First-principles data

Task: estimate the r²SCAN result for recoil-free γ-ray resonance absorption by antimony-121 in rhombohedral Zr2SbS (space group No. 160).
Answer: Sb isomer shift relative to InSb 1.26 mm/s, quadrupolar coupling constant at the Sb nucleus 1.95 mm/s, EFG tensor eigenvalue Vzz for Sb -4.46 ×10²¹ V/m² and ηQ(Sb) 0.00

Task: estimate the r²SCAN+rVV10 result for recoil-free γ-ray resonance absorption by antimony-121 in tetragonal Sc4SbTe3 (space group No. 139).
Answer: Sb isomer shift relative to InSb 1.69 mm/s, quadrupolar coupling constant at the Sb nucleus 2.01 mm/s, EFG tensor eigenvalue Vzz for Sb -4.59 ×10²¹ V/m² and ηQ(Sb) 0.00

Task: estimate the r²SCAN result for recoil-free γ-ray resonance absorption by antimony-121 in tetragonal KBaSbO4 (space group No. 107).
Answer: Sb isomer shift relative to InSb 7.47 mm/s, quadrupolar coupling constant at the Sb nucleus 10.17 mm/s, EFG tensor eigenvalue Vzz for Sb -23.2 ×10²¹ V/m² and ηQ(Sb) 0.00

Task: estimate the r²SCAN result for the 121Sb Mössbauer spectrum of SrPd9Sb2 (space group I41/amd).
Answer: Sb isomer shift relative to InSb 1.79 mm/s, quadrupolar coupling constant at the Sb nucleus -4.24 mm/s, EFG tensor eigenvalue Vzz for Sb 9.68 ×10²¹ V/m² and ηQ(Sb) 0.49

Task: estimate the r²SCAN result for recoil-free γ-ray resonance absorption by antimony-121 in triclinic Li4Mn3Sb(PO4)4 (space group No. 1).
Answer: Sb isomer shift relative to InSb -6.95 mm/s, quadrupolar coupling constant at the Sb nucleus 25.43 mm/s, EFG tensor eigenvalue Vzz for Sb -58.0 ×10²¹ V/m² and ηQ(Sb) 0.51

Q: What does r²SCAN+rVV10 give for recoil-free γ-ray resonance absorption by antimony-121 in rhombohedral RbK2Cu3Sb2 (space group No. 166)?
A: The Sb isomer shift relative to InSb is 1.35 mm/s, the quadrupolar coupling constant at the Sb nucleus is -0.69 mm/s, the EFG tensor eigenvalue Vzz for Sb is 1.58 ×10²¹ V/m² and the ηQ(Sb) is 0.00.

Task: estimate the r²SCAN result for the 121Sb Mössbauer spectrum of Cr2Ti3Sb(PO4)6 (space group P1).
Answer: Sb isomer shift relative to InSb -9.69 mm/s, quadrupolar coupling constant at the Sb nucleus 7.03 mm/s, EFG tensor eigenvalue Vzz for Sb -16.0 ×10²¹ V/m² and ηQ(Sb) 0.30

Q: What does r²SCAN give for the 121Sb Mössbauer spectrum of SrRhPdSnSb (space group P4/nmm)?
A: The Sb isomer shift relative to InSb is 1.78 mm/s, the quadrupolar coupling constant at the Sb nucleus is 0.84 mm/s, the EFG tensor eigenvalue Vzz for Sb is -1.91 ×10²¹ V/m² and the ηQ(Sb) is 0.00.

Task: estimate the r²SCAN result for the 121Sb Mössbauer spectrum of Rh8SbTe2 (space group Immm).
Answer: Sb isomer shift relative to InSb 3.05 mm/s, quadrupolar coupling constant at the Sb nucleus 0.56 mm/s, EFG tensor eigenvalue Vzz for Sb -1.29 ×10²¹ V/m² and ηQ(Sb) 0.61

Task: estimate the r²SCAN result for recoil-free γ-ray resonance absorption by antimony-121 in monoclinic Am3SbO3 (space group No. 12).
Answer: Sb isomer shift relative to InSb 0.35 mm/s, quadrupolar coupling constant at the Sb nucleus -8.71 mm/s, EFG tensor eigenvalue Vzz for Sb 19.9 ×10²¹ V/m² and ηQ(Sb) 0.36

Task: estimate the r²SCAN result for recoil-free γ-ray resonance absorption by antimony-121 in orthorhombic La2Pt8Sb (space group No. 38).
Answer: Sb isomer shift relative to InSb 2.60 mm/s, quadrupolar coupling constant at the Sb nucleus -3.10 mm/s, EFG tensor eigenvalue Vzz for Sb 7.08 ×10²¹ V/m² and ηQ(Sb) 0.55

Task: estimate the r²SCAN+rVV10 result for recoil-free γ-ray resonance absorption by antimony-121 in cubic K8SnSb4 (space group No. 227).
Answer: Sb isomer shift relative to InSb 0.63 mm/s, quadrupolar coupling constant at the Sb nucleus -16.85 mm/s, EFG tensor eigenvalue Vzz for Sb 38.4 ×10²¹ V/m² and ηQ(Sb) 0.00

Q: What does r²SCAN give for the 121Sb Mössbauer spectrum of KSb(PO4)2 (space group R-3)?
A: The Sb isomer shift relative to InSb is 9.32 mm/s, the quadrupolar coupling constant at the Sb nucleus is 0.45 mm/s, the EFG tensor eigenvalue Vzz for Sb is -1.02 ×10²¹ V/m² and the ηQ(Sb) is 0.00.

Task: estimate the r²SCAN+rVV10 result for the 121Sb Mössbauer spectrum of SbBO3 (space group P-1).
Answer: Sb isomer shift relative to InSb -4.87 mm/s, quadrupolar coupling constant at the Sb nucleus 15.70 mm/s, EFG tensor eigenvalue Vzz for Sb -35.8 ×10²¹ V/m² and ηQ(Sb) 0.14

Q: What does r²SCAN+rVV10 give for the 121Sb Mössbauer spectrum of Sr2CdSbP (space group Cmc21)?
A: The Sb isomer shift relative to InSb is 1.09 mm/s, the quadrupolar coupling constant at the Sb nucleus is 9.56 mm/s, the EFG tensor eigenvalue Vzz for Sb is -21.8 ×10²¹ V/m² and the ηQ(Sb) is 0.70.

Task: estimate the r²SCAN result for the 121Sb Mössbauer spectrum of KSbBr2F4 (space group P42/m).
Answer: Sb isomer shift relative to InSb 7.28 mm/s, quadrupolar coupling constant at the Sb nucleus 2.64 mm/s, EFG tensor eigenvalue Vzz for Sb -6.01 ×10²¹ V/m² and ηQ(Sb) 0.14